First-principles data

DFT-r2SCAN gives the Cu(Co) defect (next to 8 Co and 4 Nb) in tetragonal TaNbCo5Ni (P4/mmm, #123) (1 out of 20) an electronic density of states near the Fermi level (within about 0.4 eV) of 0.422 states/eV per atom, a degree of spin polarisation around E_F of -60.79 %, a net spin magnetisation per cell of 8.796 μ_B and a largest local spin magnetic moment μ_spin of 0.835 μ_B.
GAM gives rhombohedral VCd3Ga3 (R-3m, #166) an electronic density of states near the Fermi level (within about 0.4 eV) of 0.446 states/eV per atom.
revTPSS predicts that the As(Ge) defect in rhombohedral ordered Ge0.125Si0.875 (R-3m, #166) (+0.8% equibiaxial strain in (0001) ∥ cubic {111}, replacing 1 in every 4) has an electronic density of states near the Fermi level (within about 0.4 eV) of 0.438 states/eV per atom.
DFT-PBEsol predicts that the v(Y)^{×} defect (next to 5 Ga and 3 Zn) in trigonal Y3ZnGa2 (P-3m1, #164) (supercell size: 36 atoms) has an electronic density of states near the Fermi level (within about 0.4 eV) of 0.641 states/eV per atom.
DFT-HSE06 gives monoclinic RhAu2Bi4 (C2/m, #12) an electronic density of states near the Fermi level (within about 0.4 eV) of 0.394 states/eV per atom.
DFT-HSE06 predicts that the I(Te) defect in tetragonal Cu2SiTe4 (I-42m, #121) (12.5% I-doped) has an electronic density of states near the Fermi level (within about 0.4 eV) of 0.492 states/eV per atom.
r2SCAN+rVV10+SOC predicts that Pt2Cu2Al (R-3m) has an electronic density of states near the Fermi level (within about 0.4 eV) of 0.545 states/eV per atom.
DFT-r2SCAN predicts that the W(Sc) defect (3-fold site) in hexagonal Sc4GaN3 (P63/mmc, #194) (3.12% W-doped) has an electronic density of states near the Fermi level (within about 0.4 eV) of 0.204 states/eV per atom.
SOGGA gives rhombohedral Ni4Ga3Ge (R3, #146) an electronic density of states near the Fermi level (within about 0.4 eV) of 0.289 states/eV per atom.
DFT-r2SCAN gives the Ni(Fe) defect in tetragonal FeCoAl2 (I41/amd, #141) (12.5% Ni-doped) (remark: doubtful: the cells may be in different spin or electronic states, so their differences needn't come from the stated change) an electronic density of states near the Fermi level (within about 0.4 eV) of 0.532 states/eV per atom, a degree of spin polarisation around E_F of -16.74 %, a net spin magnetisation per cell of 1.333 μ_B and a largest local spin magnetic moment μ_spin of 1.363 μ_B.
DFT-PBEsol predicts that the Ga(Al) defect (10-fold site) in orthorhombic PdAl2 (Pnma, #62) (1 out of 16) has an electronic density of states near the Fermi level (within about 0.4 eV) of 0.223 states/eV per atom.
DFT-HSE06 predicts that ZrAlNb2C3 (Cm) has an electronic density of states near the Fermi level (within about 0.4 eV) of 0.262 states/eV per atom and a mixing enthalpy with respect to C2/m Zr2Nb2C3 and C2/m Al2Nb2C3 of 42.09 meV per atom.
DFT-PBEsol gives a neutral In-on-Ru antisite (next to 4 In, 6 Ru and 4 Zr) in Zr2Ru3In (P4/mmm) (24-atom cell) an electronic density of states near the Fermi level (within about 0.4 eV) of 0.352 states/eV per atom.
vdW-DF-C09 predicts that a neutral Sc-on-Ni antisite (site 2 of 4) in Sc3Ni8Sn (Cm) (36-atom cell) has an electronic density of states near the Fermi level (within about 0.4 eV) of 0.821 states/eV per atom.
DFT-HSE06 gives tetragonal NiAuIn4 (P4/mmm, #123) an electronic density of states near the Fermi level (within about 0.4 eV) of 0.322 states/eV per atom.
DFT-PBEsol gives a neutral Sc-on-Ga antisite (site 1 of 2) in Sc4AuGa3 (P4/mmm) (32-atom cell) an electronic density of states near the Fermi level (within about 0.4 eV) of 0.805 states/eV per atom.